crystal	theory	net spin moment [μB per atom]
rock-salt GdP	GGA-PBEsol	3.49